r2SCAN predicts that TmMoO₄F (P2₁/c) has a number of electrons in occupied 5d states per Tm atom of 1.1, a Tm 5d-band center vs. VBM (occupied states) of -3.08 eV, a number of electrons in occupied 4d states per Mo atom of 3.4, a Mo 4d-band center vs. VBM (occupied states) of -3.71 eV, a number of electrons in occupied 2p states per O atom of 4.7 and an O 2p-band center vs. VBM (occupied states) of -1.98 eV.
r2SCAN gives Y₂W₂O₇(TeO₃)₂ (P1̄) a number of electrons in occupied 5p states per Te atom of 1.9, a Te 5p-band center vs. VBM (occupied states) of -4.05 eV, a number of electrons in occupied 2p states per O atom of 4.9 and an O 2p-band center vs. VBM (occupied states) of -2.60 eV.